With r2SCAN+U, we obtain for tetragonal Mn<sub>2</sub>BiSrO<sub>6</sub> (I4mm, No. 107) an electric field gradient (EFG) V<sub>zz</sub> at strontium nuclei of 1.99 ×10²¹ V/m², a η<sub>Q</sub>(Sr) of 0.00, a size of the Sr NMR quadrupolar coupling C<sub>Q</sub> of 14.7 MHz, a highest zero-field quadrupole resonance frequency of the Sr nuclei of 2.45 MHz, an electric field gradient (EFG) V<sub>zz</sub> at bismuth nuclei of -28.0 ×10²¹ V/m² and a η<sub>Q</sub>(Bi) of 0.00.

Calculations on tetragonal CoMn<sub>4</sub>V<sub>3</sub> (P4/mmm, No. 123) with r2SCAN yield an electric field gradient (EFG) V<sub>zz</sub> at cobalt nuclei of -0.06 ×10²¹ V/m², a η<sub>Q</sub>(Co) of 0.00, a size of the Co NMR quadrupolar coupling C<sub>Q</sub> of 0.650 MHz and a highest zero-field quadrupole resonance frequency of the Co nuclei of 0.139 MHz.

With r2SCAN, we obtain for tetragonal Pd<sub>4</sub>MnCa<sub>2</sub>Ge<sub>3</sub> (P-4m2, No. 115) an electric field gradient (EFG) V<sub>zz</sub> at calcium nuclei of 0.82 ×10²¹ V/m², a η<sub>Q</sub>(Ca) of 0.57, a size of the Ca NMR quadrupolar coupling C<sub>Q</sub> of 0.810 MHz, a highest zero-field quadrupole resonance frequency of the Ca nuclei of 0.168 MHz, an electric field gradient (EFG) V<sub>zz</sub> at manganese nuclei of 1.77 ×10²¹ V/m² and a η<sub>Q</sub>(Mn) of 0.00.

With r2SCAN, we obtain for tetragonal AlScLa (P4/nmm, No. 129) an electric field gradient (EFG) V<sub>zz</sub> at lanthanum nuclei of -14.0 ×10²¹ V/m², a η<sub>Q</sub>(La) of 0.00, a size of the La NMR quadrupolar coupling C<sub>Q</sub> of 69.5 MHz, a highest zero-field quadrupole resonance frequency of the La nuclei of 14.9 MHz, an electric field gradient (EFG) V<sub>zz</sub> at scandium nuclei of 0.60 ×10²¹ V/m² and a η<sub>Q</sub>(Sc) of 0.00.

With r2SCAN, we obtain for rhombohedral Ga<sub>12</sub>Ir<sub>6</sub>Ba (R-3m, No. 166) an electric field gradient (EFG) V<sub>zz</sub> at barium nuclei of 1.78 ×10²¹ V/m², a η<sub>Q</sub>(Ba) of 0.00, a size of the Ba NMR quadrupolar coupling C<sub>Q</sub> of 10.1 MHz and a highest zero-field quadrupole resonance frequency of the Ba nuclei of 5.07 MHz.

With r2SCAN, we obtain for Y4NiGa3 (Pmm2) an electric field gradient (EFG) V<sub>zz</sub> at nickel nuclei of -3.61 ×10²¹ V/m², a η<sub>Q</sub>(Ni) of 0.18, a size of the Ni NMR quadrupolar coupling C<sub>Q</sub> of 14.1 MHz and a highest zero-field quadrupole resonance frequency of the Ni nuclei of 7.11 MHz.

With r2SCAN+rVV10, we obtain for triclinic C<sub>11</sub>H<sub>12</sub>OS<sub>2</sub> (P-1, No. 2) an electric field gradient (EFG) V<sub>zz</sub> at oxygen nuclei of 12.7 ×10²¹ V/m², a η<sub>Q</sub>(O) of 0.32, a size of the O NMR quadrupolar coupling C<sub>Q</sub> of 7.84 MHz and a highest zero-field quadrupole resonance frequency of the O nuclei of 2.31 MHz.

With r2SCAN, we obtain for monoclinic V<sub>2</sub>TiAg<sub>2</sub>Se<sub>6</sub> (C2/m, No. 12) an electric field gradient (EFG) V<sub>zz</sub> at silver nuclei of -3.52 ×10²¹ V/m², a η<sub>Q</sub>(Ag) of 0.80, an electric field gradient (EFG) V<sub>zz</sub> at titanium nuclei of 2.59 ×10²¹ V/m², a η<sub>Q</sub>(Ti) of 0.27, a size of the Ti NMR quadrupolar coupling C<sub>Q</sub> of 15.5 MHz and a highest zero-field quadrupole resonance frequency of the Ti nuclei of 3.29 MHz.

Calculations on tetragonal K<sub>2</sub>RbIF<sub>8</sub> (I-4m2, No. 119) with r2SCAN yield an electric field gradient (EFG) V<sub>zz</sub> at rubidium nuclei of -4.69 ×10²¹ V/m², a η<sub>Q</sub>(Rb) of 0.00, a size of the Rb NMR quadrupolar coupling C<sub>Q</sub> of 15.1 MHz, a highest zero-field quadrupole resonance frequency of the Rb nuclei of 7.57 MHz, an electric field gradient (EFG) V<sub>zz</sub> at iodine nuclei of -0.21 ×10²¹ V/m² and a η<sub>Q</sub>(I) of 0.00.

With r2SCAN+rVV10, we obtain for monoclinic PtCeCl<sub>6</sub> (C2/m, No. 12) an electric field gradient (EFG) V<sub>zz</sub> at cerium nuclei of -17.0 ×10²¹ V/m² and a η<sub>Q</sub>(Ce) of 0.93.

With r2SCAN, we obtain for monoclinic Ti<sub>2</sub>CaSrGe<sub>2</sub>O<sub>10</sub> (P2<sub>1</sub>, No. 4) an electric field gradient (EFG) V<sub>zz</sub> at strontium nuclei of 11.2 ×10²¹ V/m², a η<sub>Q</sub>(Sr) of 0.16, a size of the Sr NMR quadrupolar coupling C<sub>Q</sub> of 82.8 MHz, a highest zero-field quadrupole resonance frequency of the Sr nuclei of 13.8 MHz, an electric field gradient (EFG) V<sub>zz</sub> at calcium nuclei of 4.25 ×10²¹ V/m² and a η<sub>Q</sub>(Ca) of 0.12.

Calculations on tetragonal Zn<sub>2</sub>SiSe<sub>4</sub> (I-42m, No. 121) with r2SCAN yield an electric field gradient (EFG) V<sub>zz</sub> at selenium nuclei of 22.7 ×10²¹ V/m² and a η<sub>Q</sub>(Se) of 0.86.

With r2SCAN, we obtain for rhombohedral ZnPt<sub>2</sub>La (R-3m, No. 166) an electric field gradient (EFG) V<sub>zz</sub> at lanthanum nuclei of -8.86 ×10²¹ V/m², a η<sub>Q</sub>(La) of 0.00, a size of the La NMR quadrupolar coupling C<sub>Q</sub> of 44.1 MHz, a highest zero-field quadrupole resonance frequency of the La nuclei of 9.46 MHz, an electric field gradient (EFG) V<sub>zz</sub> at zinc nuclei of 7.30 ×10²¹ V/m² and a η<sub>Q</sub>(Zn) of 0.00.

Calculations on tetragonal Rh<sub>6</sub>RuMg (P4/mmm, No. 123) with r2SCAN yield an electric field gradient (EFG) V<sub>zz</sub> at magnesium nuclei of 0.28 ×10²¹ V/m², a η<sub>Q</sub>(Mg) of 0.00, a size of the Mg NMR quadrupolar coupling C<sub>Q</sub> of 1.34 MHz, a highest zero-field quadrupole resonance frequency of the Mg nuclei of 0.401 MHz, an electric field gradient (EFG) V<sub>zz</sub> at ruthenium nuclei of -0.38 ×10²¹ V/m² and a η<sub>Q</sub>(Ru) of 0.00.

Calculations on hexagonal Rh<sub>6</sub>ScSiAs<sub>3</sub> (P-6m2, No. 187) with r2SCAN yield an electric field gradient (EFG) V<sub>zz</sub> at arsenic nuclei of -6.09 ×10²¹ V/m², a η<sub>Q</sub>(As) of 0.96, a size of the As NMR quadrupolar coupling C<sub>Q</sub> of 45.8 MHz and a highest zero-field quadrupole resonance frequency of the As nuclei of 26.2 MHz.

Calculations on layered perovskite TiLaKO<sub>4</sub> with r2SCAN yield an electric field gradient (EFG) V<sub>zz</sub> at potassium nuclei of 1.44 ×10²¹ V/m², a η<sub>Q</sub>(K) of 0.00, a size of the K NMR quadrupolar coupling C<sub>Q</sub> of 2.10 MHz, a highest zero-field quadrupole resonance frequency of the K nuclei of 1.05 MHz, an electric field gradient (EFG) V<sub>zz</sub> at lanthanum nuclei of -15.3 ×10²¹ V/m² and a η<sub>Q</sub>(La) of 0.00.